Calculations on trigonal MnNi3Sn2 in P-3m1, #164 with r2SCAN meta-GGA yield a rigidity modulus of 48 GPa and a Young modulus of 128 GPa.
Calculations on hexagonal Ru2ZnSn in P63/mmc, #194 with r2SCAN+rVV10 yield a rigidity modulus of 58 GPa and a Young modulus of 156 GPa.
Calculations on SrCaU2O8 in C2/m with r2SCAN meta-GGA yield a rigidity modulus of 60 GPa and a Young modulus of 160 GPa.
With r2SCAN+rVV10, we obtain for triclinic MoTe2OF5 in P-1, #2 a rigidity modulus of 6 GPa and a Young modulus of 15 GPa.
Calculations on triclinic Mn8Sb16O33 in P1, #1 with r2SCAN+U yield a rigidity modulus of 22 GPa and a Young modulus of 57 GPa.
Calculations on ZrMnAl in Cmcm with r2SCAN meta-GGA yield a rigidity modulus of 77 GPa and a Young modulus of 183 GPa.
Calculations on monoclinic Ca2YAgHg2O6 in P21/m, #11 with r2SCAN meta-GGA yield a rigidity modulus of 18 GPa and a Young modulus of 50 GPa.
Calculations on monoclinic ZrVReO8 in P21, #4 with r2SCAN+rVV10 yield a rigidity modulus of 43 GPa and a Young modulus of 106 GPa.
With r2SCAN meta-GGA, we obtain for Ba2PtAu2 in Cmce a rigidity modulus of 16 GPa and a Young modulus of 43 GPa.
Calculations on rhombohedral Ir15Ga16 in R-3m, #166 with r2SCAN meta-GGA yield a rigidity modulus of 77 GPa and a Young modulus of 207 GPa.
Calculations on rhombohedral Pt8PTe7 in R3m, #160 with r2SCAN meta-GGA yield a rigidity modulus of 21 GPa and a Young modulus of 55 GPa.
Calculations on monoclinic AgBi2O6 in C2/m, #12 with r2SCAN meta-GGA yield a rigidity modulus of 32 GPa and a Young modulus of 86 GPa.
Calculations on Ti2WRu5B2 in P4/mbm with r2SCAN meta-GGA yield a rigidity modulus of 155 GPa and a Young modulus of 394 GPa.
Calculations on triclinic Al23VTe13S23 in P1, #1 with r2SCAN meta-GGA yield a rigidity modulus of 21 GPa and a Young modulus of 52 GPa.
Calculations on rhombohedral Ca3Cd2As2S2 in R-3m, #166 with r2SCAN+rVV10 yield a rigidity modulus of 37 GPa and a Young modulus of 92 GPa.
With r2SCAN meta-GGA, we obtain for tetragonal SrScIr in P4/nmm, #129 a rigidity modulus of 25 GPa and a Young modulus of 64 GPa.
Calculations on NaAu2In3 in Cmcm with r2SCAN meta-GGA yield a rigidity modulus of 13 GPa and a Young modulus of 36 GPa.
With r2SCAN+U, we obtain for MgFe5O9 in P21/c a rigidity modulus of 90 GPa and a Young modulus of 233 GPa.
Calculations on AuVO3 in Cmcm with r2SCAN meta-GGA yield a rigidity modulus of 11 GPa and a Young modulus of 30 GPa.
Calculations on RbHf7N8 in R-3m with r2SCAN meta-GGA yield a rigidity modulus of 116 GPa and a Young modulus of 294 GPa.
Calculations on monoclinic KNb8O14 in C2/m, #12 with r2SCAN meta-GGA yield a rigidity modulus of 104 GPa and a Young modulus of 263 GPa.
Calculations on tetragonal Ni8Pt8B in I4/mmm, #139 with r2SCAN meta-GGA yield a rigidity modulus of 86 GPa and a Young modulus of 230 GPa.
With r2SCAN meta-GGA, we obtain for hexagonal BaReO3 in P63/mmc, #194 a rigidity modulus of 75 GPa and a Young modulus of 194 GPa.
Calculations on SrIn2S4 in I422 with r2SCAN+rVV10 yield a rigidity modulus of 21 GPa and a Young modulus of 54 GPa.